Calculated properties

When a single Cl atom on free-standing graphene with a divacancy whose 4 edge carbons are substituted by N (position: landing site) is calculated with r²SCAN+rVV10 (remark: within the noise), the 2nd highest guest harmonic frequency in the rigid-sheet approximation is 88 cm-1 and the 3rd highest harmonic vibrational frequency of the guest (sheet fixed) is 59 cm-1.